Calculated properties

Formula  Symmetry  Case  Theory  Remark  Result
BeCd2MgSe2Te2  #35  -  DFT-r2SCAN  -  density 4.978 g/cm³; mean distance to the nearest neighbour 2.480 Å; lattice constant a 8.549 Å; lattice constant b 8.686 Å; lattice constant c 6.032 Å; mean distance from Te to its 4 nearest neighbours 2.709 Å
V4CN3  Cmm2  on the lattice of Ta4CN3  rev-vdW-DF2  -  density of states within about 0.2 eV of the Fermi level 0.794 states/eV per atom
GaBNAs  P-6m2  -3% biaxial strain in the (0001) plane  rev-vdW-DF2  -  volume 15 Å³/atom
GeHgIn2Sr  #107  -0.8% (110) biaxial strain  PET-MAD-S 1.6 (machine-learned potential)  without LO-TO splitting  highest zone-center phonon 183 cm-1